{"compound": "rhombohedral indium sulfide", "space_group": "R-3c", "system": "+1.5% strain along the [0001] axis, no transverse cell relaxation", "method": "GLLB-SC", "hole mass (harmonic mean over directions) [m_e]": 0.756}
{"compound": "tetragonal carbon disulfide", "space_group": "P42/mnm", "system": "+2.25% equibiaxial strain in (001)", "method": "rVV10", "remark": "doubtful", "hole mass (harmonic mean over directions) [m_e]": 1.271}
{"compound": "trigonal La2Y3ScSe9", "space_group": "P3m1", "method": "DFT (PBEsol)", "hole mass (harmonic mean over directions) [m_e]": 0.350}
{"compound": "orthorhombic C5H3I2N", "space_group": "Fmm2", "system": "+1.5% uniaxial strain parallel to [100]", "method": "r2SCAN+D3(BJ)", "hole mass (harmonic mean over directions) [m_e]": 1.036, "energy relative to the unstrained cell [meV/atom]": 0.159, "uniaxial stress, positive in tension [GPa]": 0.206}
{"compound": "tetragonal germanium diselenide", "space_group": "I-42d", "system": "pressurized to 4 GPa", "method": "mBJ", "hole mass (harmonic mean over directions) [m_e]": 0.451}
{"compound": "orthorhombic MgCdHg2Te4", "space_group": "Pmm2", "method": "DFT (PBEsol)", "remark": "doubtful: the gap is so narrow that the bands may be inverted", "hole mass (harmonic mean over directions) [m_e]": 0.072}
{"compound": "monoclinic InAl7As7P", "space_group": "Cm", "system": "pressurized to 8 GPa", "method": "GLLB-SC", "hole mass (harmonic mean over directions) [m_e]": 0.343}
{"compound": "orthorhombic Ba2VO3H", "space_group": "Immm", "method": "DFT (PBEsol)", "remark": "doubtful: it relaxed to a cell whose proportions differ from the given one's by over 8%", "hole mass (harmonic mean over directions) [m_e]": 4.904, "shear modulus (Hill average) [GPa]": 52.86, "Young's modulus (Hill average) [GPa]": 135.5, "largest spin moment on one atom [μB]": 1.272, "Poisson's ratio (Hill average)": 0.282, "longitudinal speed of sound in a polycrystal [km/s]": 5.309}
{"compound": "rhombohedral HgSnSe", "space_group": "R3m", "method": "DFT (PBEsol)", "hole mass (harmonic mean over directions) [m_e]": 0.435}
{"compound": "orthorhombic K2PdS2", "space_group": "Cmc21", "method": "r2SCAN meta-GGA", "remark": "doubtful", "hole mass (harmonic mean over directions) [m_e]": 1.575}
{"compound": "Ba2Mg2Sb3", "space_group": "C2/m", "system": "+1% uniaxial strain along [001], other dimensions held", "method": "r2SCAN meta-GGA", "hole mass (harmonic mean over directions) [m_e]": 0.452, "energy relative to the unstrained cell [meV/atom]": 0.705, "uniaxial stress, positive in tension [GPa]": 0.710}
{"compound": "C10H14O4Pt", "space_group": "P-1", "method": "rVV10", "remark": "doubtful", "hole mass (harmonic mean over directions) [m_e]": 2.335}
{"compound": "trigonal InAl3SbAs3", "space_group": "P3m1", "method": "TM", "hole mass (harmonic mean over directions) [m_e]": 0.246}
{"compound": "orthorhombic Sn2SeTe", "space_group": "Pmn21", "method": "rev-vdW-DF2", "remark": "doubtful: the gap is so narrow that the bands may be inverted", "hole mass (harmonic mean over directions) [m_e]": 0.172}
{"compound": "cubic Ba2UMgS6", "space_group": "Fm-3m", "method": "DFT (PBEsol)", "hole mass (harmonic mean over directions) [m_e]": 0.626, "shear modulus (Hill average) [GPa]": 28.50, "Young's modulus (Hill average) [GPa]": 73.97, "elastic constant C11 [GPa]": 116.0, "elastic constant C12 [GPa]": 33.52}
{"compound": "Cd5HgS3Te3", "space_group": "Cm", "system": "+0.8% biaxial strain in the (001) plane", "method": "HLE17", "hole mass (harmonic mean over directions) [m_e]": 0.351}